DFT results

Task: estimate the LDA result for GeCSi6 (No. 6).
Answer: mean atomic volume 17 Å^3/atom